1. interstitial H in non-crystalline In-Al oxide of metal ratio In:Al = 2:1: HSE06 (relaxed in HSE06) (remark: a learned potential made the glass; not checked against measurements; some of its traps are shallow in r2SCAN, and may ionise in a larger cell) between-site standard deviation of E_OH − E_hydride (charge state -1, OH adjacent to two trapped electrons) 0.43 eV